First-principles data

amorphous SiO2 with 4.1 OH per nm², reaction O-H* + RuO4 → O-RuO3(OH)* at a full inhibitor layer of butyltrihydroxysilane (bound by Si(nBu)(OH)3 + H* → SiC4H11O2* + H2O; 2.8 per nm²), less one molecule per cell,, 1.45 nm² cell; HSE06-D3(BJ)//r2SCAN+rVV10 (remark: not checked against measurements; one patch of a glass that a learned potential made; the slab has a lower form); saddle-point energy relative to the isolated reactants: 0.81 eV; barrier height measured from the adsorbed state: 1.48 eV; change in transition-state energy due to the inhibitor (inhibited − uninhibited, most favorable site on each): 0.01 eV; final-state energy with products adsorbed, relative to reactants at infinite separation: 0.59 eV
amorphous Si3N4 with 4.3 NH2 and 4.3 NH per 100 Å² of surface, reaction N-H* + MoO2Cl2 → N-MoO2Cl* + HCl at a full inhibitor layer of butyltrihydroxysilane (bound by Si(nBu)(OH)3 + NH2* → SiC4H11O3* + NH3; 3.4 per nm²), less one molecule per cell,, 1.16 nm² supercell; rev-vdW-DF2//r2SCAN+rVV10 (remark: not checked against measurements; an unconfirmed saddle; its edge-sharing tetrahedra may be unusually reactive; one patch of a glass that a learned potential made; the reference layer relaxed to a lower form; the slab has a lower form); saddle-point energy relative to the isolated reactants: -0.79 eV; barrier height measured from the adsorbed state: 0.30 eV
OH-terminated amorphous HfO2 (6.7 OH nm⁻²), reaction [C5HF6O2]* + HfCp(NMe2)3 → NMe2* + [C5HF6O2]Hf(C5H5)(NMe2)2* (HfCp(NMe2)3 = (cyclopentadienyl)tris(dimethylamido)hafnium) at a full inhibitor layer of hexafluoroacetylacetone (enol) (bound by Hhfac + OH* → C5HO2F6* + H2O; 2.5 per nm²), less one molecule per cell,, 1.19 nm² supercell; HSE06-D3(BJ)//r2SCAN+rVV10 (remark: not checked against measurements; from a constrained structure, not a true saddle; one patch of a glass that a learned potential made; the reference layer relaxed to a lower form); saddle-point energy relative to the isolated reactants: 1.25 eV; barrier height measured from the adsorbed state: 2.26 eV
pristine W(110), reaction TaCl5 → TaCl4* + Cl* at a full inhibitor layer of (dimethylamino)trimethylsilane (bound by SiMe3(NMe2) → SiC5H14N* + ½ H2; 2.0 per nm²), 1.48 nm² supercell; optB88-vdW//r2SCAN+rVV10 (remark: not checked against measurements; the inhibitors move aside, over an unknown barrier; the top may be a constrained point on the way into the layer); saddle-point energy relative to the isolated reactants: -0.57 eV